Calculated properties

We ran Boltzmann equation in r²SCAN+rVV10 on ullmannite-type IrSbSe and found that its proportion of κ_L due to wave-like phonon tunnelling at 300 K (Boltzmann equation, r2SCAN) is 0.45 %, its highest-to-lowest directional ratio of lattice thermal conductivity κ_l at 300 K obtained by solving the BTE with r2SCAN force constants is 1.00, its lowest directional κ_L at 300 K (r2SCAN, phonon BTE) is 18.06 W m⁻¹ K⁻¹, its average frequency-normalised phonon linewidth at 300 K (Boltzmann transport, r2SCAN) is 0.23 % and its r²SCAN+rVV10 κ_l,avg at T = 300 K is 18.1 W m⁻¹ K⁻¹.

When Cu2Ga2Te3S (space group #5) is calculated with Boltzmann equation in r²SCAN, the proportion of κ_L due to wave-like phonon tunnelling at 300 K (Boltzmann equation, r2SCAN) is 0.94 %, the highest-to-lowest directional ratio of lattice thermal conductivity κ_l at 300 K obtained by solving the BTE with r2SCAN force constants is 1.08, the lowest directional κ_L at 300 K (r2SCAN, phonon BTE) is 6.92 W m⁻¹ K⁻¹, the average frequency-normalised phonon linewidth at 300 K (Boltzmann transport, r2SCAN) is 1.48 % and the BTE-calculated mean phonon thermal conductivity κ_ph at 300 K using the r²SCAN functional is 7.11 W m⁻¹ K⁻¹.